First-principles data

With DFT (PBEsol), we obtain for Cu4As [I4/m] (+2.4% uniaxial strain along [110]) a N(E) within ~0.2 eV of EF of 0.303 states/eV per atom, a strain energy per atom of 2.122 meV/atom and an axial stress under uniaxial loading (tensile positive) of 2.179 GPa.
With DFT (PBEsol), we obtain for MgZrNi₂ [No. 225] (under +0.75% shear between [001] and [110]) a N(E) within ~0.2 eV of EF of 0.707 states/eV per atom, a mean magnitude of the group velocity on the Fermi surface of 4.582 10⁵ m/s, a strain energy per atom of 0.190 meV/atom and a shear component of the stress tensor of 0.528 GPa.
Calculations on MnZnSe₂ [No. 166] with optPBE-vdW (remark: not the ground state) yield a N(E) within ~0.2 eV of EF of 0.258 states/eV per atom, a mean magnitude of the group velocity on the Fermi surface of 3.517 10⁵ m/s, a spin polarisation in the vicinity of the Fermi level of 49.79 % and a maximum local spin moment of 4.261 Bohr magnetons.
Calculations on Fe₂AlGe [No. 123] with DFT (PBEsol) yield a N(E) within ~0.2 eV of EF of 0.862 states/eV per atom, a mean magnitude of the group velocity on the Fermi surface of 2.955 10⁵ m/s, a spin polarisation in the vicinity of the Fermi level of -13.86 %, a maximum local spin moment of 0.096 Bohr magnetons, an arithmetic mean of the Voigt and Reuss shear moduli of 116.4 GPa and a polycrystalline Young's modulus (Hill) of 295.3 GPa.